When the neutral V_{In} defect (site 2 of 5) in In5AsSb4 in Cm (30 atoms/cell) is calculated with r2SCAN, the calculated energy gap between occupied and unoccupied states is 0.000 eV. When the Zn_{Mg} defect (site 2 of 5) in Mg15Mn in P-6m2 (site fraction 1/30) is calculated with HISS, the near-Fermi-level density of states (DOS, window half-width ≈ 0.4 eV) is 0.316 states/eV per atom, the spin polarization around the Fermi energy is -4.56 %, the total magnetization of the cell is 8.951 Bohr magnetons and the maximum local spin moment is 4.722 Bohr magnetons. When the (11-20) surface of CdZn2S2Se in R3m (5.9 Å film) is calculated with HSE06, the EA is 3.43 eV. When the Sn_{Mg} defect in MgLa2Y in C2/m (site fraction 1/8) is calculated with HISS, the near-Fermi-level density of states (DOS, window half-width ≈ 0.4 eV) is 0.993 states/eV per atom. When the neutral V_{Tl} defect in Na2TlInS4 in P2/m (32-atom cell, μi = μi(pure element)) is calculated with SevenNet-0+D3(BJ) (machine-learned potential), the defect formation energy is 3.11 eV. When the (10-10) surface of La3RhAl3Sn2 in P-62m (19.3 Å film) is calculated with r²SCAN+SOC, the near-Fermi-level density of states (DOS, window half-width ≈ 0.2 eV) is 0.457 states/eV per atom. We ran PBEsol on Mg6SiGe3 in Amm2 and found that its near-Fermi-level density of states (DOS, window half-width ≈ 0.4 eV) is 0.297 states/eV per atom and its ΔH_mix relative to Mg3Si2 (P4/mbm) and Mg3Ge2 (P4/mbm) is 1.955 meV per atom. We ran M08-SO on cubic TiS2 (remark: doubtful) and found that its calculated maximum bandgap in the neighbourhood of the Fermi energy is 2.498 eV and its calculated energy gap between occupied and unoccupied states is 2.498 eV. As measured, TiS2 (P-3m1) has a band gap of 0.2 eV (approximate, degenerate semiconductor).